Compound; System; Method; Lower bound on ν‡, the imaginary frequency at the saddle point [1/cm]
α-quartz SiO2(0001) with 9.7 Q2 silanols (OH groups) per nm²; etch step (*O)2Si(OH)2 + HF(g) + HF(g) → (*O)2SiF(OH) + HF(g) + H2O(g) (HF replacing OH, with a second HF as the proton's relay), 1.44 nm² supercell; r2SCAN+rVV10; 241